Calculated properties

Within r2SCAN+rVV10, Ce-doped tetragonal HfO2 (P42/nmc) with 25% of the cation sites substituted (fully relaxed Hf24Ce8O64 supercell, one special quasi-random structure) (remark: this method missed its lab check; the tetragonal cell is distorted, and is tetragonal only on average) is found to have an energy relative to the polar orthorhombic Pca2_1 phase of 14.8 meV per formula unit.
monoclinic (P21/c) ZrO2 with Ga on 6.25% of the cation sites and compensating vacancies on 1.56% of the O sites (stress-free, one quasi-random Zr30Ga2O63 cell) was studied in LDA (remark: not checked against measurements), where its energy relative to the polar orthorhombic Pca2_1 phase equals -30.8 meV per formula unit.
Within HSE06 on r2SCAN+rVV10 geometries, scandium-doped tetragonal ZrO2 (space group P42/nmc) with Sc on 12.5% of its cation sites and compensating vacancies on 3.12% of its O sites (fully relaxed Zr28Sc4O62 supercell, one special quasi-random structure) (remark: the same calculation in r2SCAN+rVV10 missed its lab check; the polar phase is strongly distorted) is found to have an energy relative to the polar orthorhombic Pca2_1 phase of -5.2 meV per formula unit.
indium-doped tetragonal ZrO2 (space group P42/nmc) with In on 6.25% of its cation sites and compensating vacancies on 1.56% of its O sites (fully relaxed Zr30In2O63 supercell, one special quasi-random structure) was studied in r2SCAN+rVV10 (remark: this method missed its lab check), where its energy relative to the polar orthorhombic Pca2_1 phase equals 12.4 meV per formula unit.
Within r2SCAN, Co-substituted Pbca Hf0.5Zr0.5O2 (antipolar orthorhombic), Co/(all cations) = 3.12%, compensating O vacancy site fraction = 1.56% (fully relaxed Zr16Hf15CoO63 supercell, one special quasi-random structure) (remark: not checked against measurements) is found to have an energy relative to the polar orthorhombic Pca2_1 phase of -10.1 meV per formula unit.
Within r2SCAN+rVV10, ZrO2 in the antipolar Pbca structure, dual-substituted on the cation sublattice with 6.25% Y and 6.25% Nb (fully relaxed Zr28Y2Nb2O64 supercell, one special quasi-random structure) (remark: not checked against measurements) is found to have an energy relative to the polar orthorhombic Pca2_1 phase of -12.9 meV per formula unit.
Within r2SCAN+rVV10, antipolar orthorhombic (Pbca) HfO2 with In on 18.8% of the cation sites and compensating vacancies on 4.69% of the O sites (stress-free, one quasi-random Hf26In6O61 cell) (remark: not checked against measurements) is found to have an energy relative to the polar orthorhombic Pca2_1 phase of -5.6 meV per formula unit.
Within r2SCAN+rVV10, manganese-doped tetragonal ZrO2 (space group P42/nmc) with Mn on 6.25% of its cation sites and compensating vacancies on 3.12% of its O sites (fully relaxed Zr30Mn2O62 supercell, one special quasi-random structure) (remark: this method missed its lab check) is found to have an energy relative to the polar orthorhombic Pca2_1 phase of -9.9 meV per formula unit.
P21/c-phase ZrO2 doped with germanium (3.12% of cations) and containing uncompensated oxygen vacancies (1.56% of oxygen sites) (fully relaxed Zr31GeO63 supercell, one special quasi-random structure) was studied in r2SCAN+rVV10 (remark: not checked against measurements), where its energy relative to the polar orthorhombic Pca2_1 phase equals -23.3 meV per formula unit.
tetragonal (P42/nmc) HfO2 with Co on 9.38% of the cation sites and compensating vacancies on 4.69% of the O sites (stress-free, one quasi-random Hf29Co3O61 cell) was studied in HSE06 on r2SCAN+rVV10 geometries (remark: the same calculation in r2SCAN+rVV10 missed its lab check; the tetragonal cell is distorted, and is tetragonal only on average), where its energy relative to the polar orthorhombic Pca2_1 phase equals -25.8 meV per formula unit.
Within r2SCAN, non-polar orthorhombic (Pbcn) HfO2 with Y on 6.25% of the cation sites and compensating vacancies on 1.56% of the O sites (stress-free, one quasi-random Hf30Y2O63 cell) (remark: not checked against measurements) is found to have an energy relative to the polar orthorhombic Pca2_1 phase of 48.6 meV per formula unit.
vacancy-compensated Bi-doped ZrO2 (monoclinic, P21/c) with 12.5% Bi on cation sites and 3.12% vacancies on O sites (fully relaxed Zr28Bi4O62 supercell, one special quasi-random structure) was studied in PBEsol (remark: not checked against measurements; the monoclinic phase is strongly distorted), where its energy relative to the polar orthorhombic Pca2_1 phase equals -21.0 meV per formula unit.
monoclinic (P21/c) HfO2 with Co on 3.12% of the cation sites and compensating vacancies on 1.56% of the O sites (stress-free, one quasi-random Hf31CoO63 cell) was studied in PBEsol (remark: not checked against measurements), where its energy relative to the polar orthorhombic Pca2_1 phase equals -62.2 meV per formula unit.
Within r2SCAN, t-Hf0.5Zr0.5O2 (space group P42/nmc) with 6.25% Y on cation sites, 1.56% compensating V_O and 1.56% uncompensated V_O, each per O site (fully relaxed Hf15Zr15Y2O62 supercell, one special quasi-random structure) (remark: the same calculation in r2SCAN+rVV10 missed its lab check; the tetragonal cell has distorted in this method) is found to have an energy relative to the polar orthorhombic Pca2_1 phase of 15.4 meV per formula unit.
Within LDA, monoclinic Hf0.25Zr0.75O2 (P21/c) with uncompensated O vacancies on 3.12% of O sites (fully relaxed Zr24Hf8O62 supercell, one special quasi-random structure) (remark: not checked against measurements) is found to have an energy relative to the polar orthorhombic Pca2_1 phase of -33.4 meV per formula unit.
Within LDA, t-Hf0.5Zr0.5O2 (space group P42/nmc) co-doped with 6.25% Al and 6.25% Y on cation sites plus 3.12% compensating V_O per O site (fully relaxed Hf14Zr14Al2Y2O62 supercell, one special quasi-random structure) (remark: the same calculation in r2SCAN+rVV10 missed its lab check; the tetragonal cell is distorted, and is tetragonal only on average) is found to have an energy relative to the polar orthorhombic Pca2_1 phase of -57.5 meV per formula unit.
centrosymmetric orthorhombic (Pbcn) HfO2 with Pb dopants on 9.38% of the metal sites and dopant-compensating vacancies on 4.69% of the O sites (fully relaxed Hf29Pb3O61 supercell, one special quasi-random structure) was studied in r2SCAN (remark: not checked against measurements), where its energy relative to the polar orthorhombic Pca2_1 phase equals 36.3 meV per formula unit.
Within HSE06 on r2SCAN+rVV10 geometries, centrosymmetric orthorhombic (Pbcn) Hf0.5Zr0.5O2 with Lu dopants on 6.25% of the metal sites and dopant-compensating vacancies on 1.56% of the O sites (fully relaxed Hf15Zr15Lu2O63 supercell, one special quasi-random structure) (remark: not checked against measurements) is found to have an energy relative to the polar orthorhombic Pca2_1 phase of 55.9 meV per formula unit.
Within PBEsol, antipolar orthorhombic (Pbca) ZrO2 with Nb on 12.5% of the cation sites and N on 6.25% of the anion sites (stress-free, one quasi-random Zr28Nb4O60N4 cell) (remark: not checked against measurements) is found to have an energy relative to the polar orthorhombic Pca2_1 phase of -2.7 meV per formula unit.
tetragonal (P42/nmc) HfO2 with Gd on 6.25% of the cation sites and Nb on 6.25% of the cation sites (stress-free, one quasi-random Hf28Gd2Nb2O64 cell) was studied in r2SCAN+rVV10 (remark: this method missed its lab check; the tetragonal cell is distorted, and is tetragonal only on average), where its energy relative to the polar orthorhombic Pca2_1 phase equals 47.6 meV per formula unit.
Within HSE06 on r2SCAN+rVV10 geometries, ZrO2 in the antipolar Pbca structure, dual-substituted on the cation sublattice with 12.5% La and 12.5% Nb (fully relaxed Zr24La4Nb4O64 supercell, one special quasi-random structure) (remark: not checked against measurements; the polar phase is strongly distorted) is found to have an energy relative to the polar orthorhombic Pca2_1 phase of 25.2 meV per formula unit.
Within r2SCAN, tetragonal P42/nmc ZrO2 with Y and Nb substituting 12.5% and 12.5% of the cations, respectively (fully relaxed Zr24Y4Nb4O64 supercell, one special quasi-random structure) (remark: the same calculation in r2SCAN+rVV10 missed its lab check) is found to have an energy relative to the polar orthorhombic Pca2_1 phase of -21.1 meV per formula unit.
ytterbium-doped tetragonal Hf0.5Zr0.5O2 (space group P42/nmc) with Yb on 18.8% of its cation sites and compensating vacancies on 4.69% of its O sites (fully relaxed Hf13Zr13Yb6O61 supercell, one special quasi-random structure) was studied in LDA (remark: the same calculation in r2SCAN+rVV10 missed its lab check; the polar phase is strongly distorted; nearer to cubic than to tetragonal), where its energy relative to the polar orthorhombic Pca2_1 phase equals -62.3 meV per formula unit.
Within PBEsol, Hf0.5Zr0.5O2 in the monoclinic P21/c structure, cation sublattice 12.5% occupied by V and 3.12% vacant to compensate the dopant charge (fully relaxed Zr14Hf13V4O64 supercell, one special quasi-random structure) (remark: not checked against measurements) is found to have an energy relative to the polar orthorhombic Pca2_1 phase of -65.2 meV per formula unit.